DFT results

We ran r2SCAN+rVV10 on rescaled r2SCAN geometries on boron trapped by the tantalum vacancy in Ta4N5 [I4/m] (B–N coordination number 3, E_f(V_Ta) included, reference states: rhombohedral α-B and elemental Ta) (remark: not checked against measurements) and found that its energy of solution ΔE_sol (ZPE not included) is 2.91 eV.
When interstitial N in TaSi2 [P6222] (most stable site, N next to 2 Si and 1 Ta, N taken from N2 gas) is calculated with r2SCAN (remark: not checked against measurements), the energy of solution ΔE_sol (ZPE not included) is 1.77 eV and the E_sol (with ZPE) is 1.81 eV.
We ran RPBE on rescaled r2SCAN geometries on interstitial Ar in PtAl2 [Fm-3m] (most stable site, Ar takes a site of Pt and pushes that atom out, Ar next to 8 Al and 1 Pt, host Pt displaced off the lattice sites, Ar taken from Ar gas) (remark: not checked against measurements; the lowest interstitial has a host atom off its site, which may take a high barrier to reach; in the undisturbed crystal it would dissolve less, bind to vacancies much more strongly and perhaps move faster) and found that its energy of solution ΔE_sol (ZPE not included) is 4.89 eV and its solution energy including r2SCAN zero-point energy is 4.91 eV.
When interstitially incorporated La in amorphous Ta75Si25 (relaxed from the largest voids, site-averaged) is calculated with PBEsol on r2SCAN geometries (remark: not checked against measurements; a learned potential made the glass), the dissolution energy relative to bulk La is 2.89 eV.
When N_i in NbAl3 (niobium trialuminide) [I4/mmm] (N absorbed from N2 gas into its preferred site, coordinated to 5 Al and 1 Nb) is calculated with r2SCAN (remark: not checked against measurements), the energy of solution ΔE_sol (ZPE not included) is 0.70 eV and the E_sol (with ZPE) is 0.72 eV.
We ran optB86b-vdW on r2SCAN geometries on Sc_Ti in TiB2 (titanium diboride) [P6/mmm] (chemical potentials bounded by the elemental phases or spontaneous vacancy formation, competing compounds not considered) (remark: not checked against measurements; may not be converged with the cell's size) and found that its solution energy of Sc under Ti-rich conditions, relative to bulk Sc is 0.53 eV and its solution energy of Sc under B-rich conditions, relative to bulk Sc is -2.76 eV.
We ran r2SCAN on Ir_C in Ti3SiC2 (titanium silicon carbide) [P63/mmc] (remark: not checked against measurements) and found that its heat of solution of iridium (references: bulk Ir, diamond-phase carbon) is 5.28 eV.
When Nb_Al in TiAl3 (titanium trialuminide) [I4/mmm] (lowest-energy inequivalent site) is calculated with r2SCAN (remark: not checked against measurements), the defect formation energy of dissolved Nb, chemical potentials fixed by bulk Nb and bulk Al is 0.52 eV.